We ran r2SCAN+rVV10 on K4US5 (space group I4, tetragonal) and found that its average K Bader charge is 0.81 e, its average U Bader charge is 2.19 e and its average S Bader charge is -1.08 e.
When Ag3Br2Cl (space group P3m1, trigonal) is calculated with r2SCAN+rVV10, the average Ag Bader charge is 0.52 e, the average Br Bader charge is -0.48 e and the average Cl Bader charge is -0.58 e.
We ran r²SCAN on TlInHfF6 (space group P42nm) and found that its average Tl Bader charge is 0.90 e, its average In Bader charge is 0.95 e, its average Hf Bader charge is 2.91 e and its average F Bader charge is -0.79 e.
We ran r²SCAN on Zr4C2BiP (space group P-6m2) and found that its average Zr Bader charge is 1.72 e, its average C Bader charge is -2.19 e, its average Bi Bader charge is -0.92 e and its average P Bader charge is -1.58 e.
When C7H6S5 (space group P-1, triclinic) is calculated with r2SCAN+rVV10, the average C Bader charge is -0.24 e, the average H Bader charge is 0.04 e and the average S Bader charge is 0.29 e.
We ran r²SCAN on CaIrIn4 (space group Cmcm, orthorhombic) and found that its average Ca Bader charge is 1.39 e, its average Ir Bader charge is -1.53 e and its average In Bader charge is 0.03 e.
We ran r²SCAN on Y3Zn9Sn2 (space group Immm, orthorhombic) and found that its average Y Bader charge is 1.63 e, its average Zn Bader charge is -0.42 e and its average Sn Bader charge is -0.56 e.
We ran r²SCAN on Ba4Cu3Zn (space group Pmm2) and found that its average Ba Bader charge is 0.97 e, its average Cu Bader charge is -1.00 e and its average Zn Bader charge is -0.89 e.
We ran r2SCAN+rVV10 on C10H14N2O6S2 (space group P21/c, monoclinic) and found that its average C Bader charge is -0.05 e, its average H Bader charge is 0.33 e, its average O Bader charge is -1.41 e, its average N Bader charge is -1.21 e and its average S Bader charge is 3.39 e.
We ran r2SCAN+rVV10 on MgGaAlTe2Se2 (space group P1, triclinic) and found that its average Mg Bader charge is 1.62 e, its average Ga Bader charge is 0.90 e, its average Al Bader charge is 2.11 e, its average Te Bader charge is -1.06 e and its average Se Bader charge is -1.25 e.
We ran r²SCAN on Ba2MnPt3Sn4 (space group P-4m2) and found that its average Ba Bader charge is 1.29 e, its average Mn Bader charge is 0.47 e, its average Pt Bader charge is -1.29 e and its average Sn Bader charge is 0.21 e.
When AgCuS4 (space group P2/c, monoclinic) is calculated with r²SCAN, the average Ag Bader charge is 0.50 e, the average Cu Bader charge is 0.68 e and the average S Bader charge is -0.29 e.
When boron triiodide (BI3) (space group P63/m, hexagonal) is calculated with r2SCAN+rVV10, the average B Bader charge is 0.56 e and the average I Bader charge is -0.19 e.
We ran r²SCAN on Y2W4Ni3C3 (space group C2/c, monoclinic) and found that its average Y Bader charge is 1.69 e, its average W Bader charge is 0.95 e, its average Ni Bader charge is -0.71 e and its average C Bader charge is -1.69 e.
We ran r2SCAN+rVV10 on (C6H8N4)Cl2 (space group C2/m, monoclinic) and found that its average C Bader charge is 0.67 e, its average H Bader charge is 0.36 e, its average N Bader charge is -1.34 e and its average Cl Bader charge is -0.76 e.
We ran r²SCAN on CrFe2Ni (space group Cmm2, orthorhombic) and found that its average Cr Bader charge is 0.35 e, its average Fe Bader charge is 0.02 e and its average Ni Bader charge is -0.39 e.